At the SevenNet-l3i5 (machine-learned potential) level, CrIr2Ni (I-4m2) shows a formation energy from the elements of -0.13 eV atom⁻¹.

At the LDA level, In3Ga5Se5S3 (P3m1) (remark: doubtful: it includes the strain energy of another functional's geometry) shows a formation energy from the elements of -0.59 eV atom⁻¹.